First-principles data

Ca5Rh2 (100) surface in C2/c, terminated by Ca over Rh; r²SCAN; workfunction: 2.68 eV
β-brass (CuZn) in Pm-3m, (110) surface, ending in CuZn over CuZn; r²SCAN; workfunction: 4.78 eV
Y3AlC3 in Pmma, (210) surface, ending in Y3AlC3 over Y3AlC3; r2SCAN+rVV10; workfunction: 2.91 eV
Ru2VGa in Fm-3m, (111) surface, ending in Ga over Ru; r²SCAN; workfunction: 5.02 eV
LaPt2Zn3 in P6/mmm, (0001) surface, ending in 3 Zn over LaPt2; r²SCAN; workfunction: 4.38 eV
Sc3IrZn2 (130) surface in Cmmm, terminated by IrZn2 over 3 Sc; r²SCAN; workfunction: 4.12 eV
BaPtSb (10-10) surface in P-6m2, terminated by a half layer of Pt over Ba; r2SCAN+rVV10; workfunction: 3.18 eV
MgPd4Au3 (001) surface in I4/mmm, terminated by 2 Pd over MgAu; r²SCAN; workfunction: 4.95 eV